Simulation summary

| compound | symmetry | functional | net magnetic moment μ [μB per atom] | experiment |
|---|---|---|---|---|
| β-Cu2V2O7 | C2/c | r²SCAN | 0.00 | - |
| BiFeO3 (bismuth iron oxide) | P4mm, no. 99 | r2SCAN+U | 0.00 | BiFeO3 (perovskite): saturation moment per atom = 0.01 μB (in a saturating field, 5 K, weak ferromagnetism of canted antiferromagnet, epitaxial film, SQUID magnetometry) |
| MnI2 (manganous iodide) | P-3m1, no. 164 | r2SCAN+U+rVV10 | 0.00 | - |
| Sc6ReO12 | R-3 | r²SCAN | 0.00 | - |
| Cr2(CN2)3 (chromium(III) carbodiimide) | R-3c, no. 167 | r²SCAN | 0.55 | - |
| double perovskite EuO6RuSr2 | - | r²SCAN | 0.00 | - |
| Ba2FeGe2O7 | P-421m, no. 113 | r2SCAN+U | 0.00 | - |
| ZnFeGaO4 | Imma | r2SCAN+U | 0.00 | - |
| CuPd7 | Fm-3m, no. 225 | r²SCAN | 0.22 | - |
| CrF6In2Zn | I4/mmm, no. 139 | r2SCAN+U | 0.40 | - |
| NaEuAsS4 | Ama2 | r²SCAN | 0.00 | - |
| Bi2CuO12Se4 | P21/c, no. 14 | r²SCAN | 0.00 | - |
| Ca3Cr2O12Ti3 | Ia-3d, no. 230 | r2SCAN+U | 0.07 | - |
| AlCr5Se8 | F-43m, no. 216 | r²SCAN | 1.21 | - |
| D03 trimanganese silicide | - | r²SCAN | 0.25 | - |
| CrO6Sr2W | I4/mmm, no. 139 | r2SCAN+U | 0.00 | - |
| Mn2Te6Ti | C2/m, no. 12 | r2SCAN+rVV10 | 0.70 | - |
| MnOSeSr | P21/m, no. 11 | r²SCAN | 0.00 | - |
| PuBi (plutonium bismuthide) | Fm-3m, no. 225 | r2SCAN+rVV10 | 0.00 | - |
| C4H14MnN8O6 | P-1, no. 2 | r2SCAN+rVV10 | 0.15 | - |
| 6R-TaS2 | R3m | r2SCAN+rVV10 | 0.08 | - |
| MnRhTeO6 | P-31c | r2SCAN+U | 0.44 | - |
| CrN (chromium(III) nitride) | P63/mmc, no. 194 | r²SCAN | 0.00 | - |
| Cl4GdNa | P-1, no. 2 | r2SCAN+rVV10 | 0.00 | - |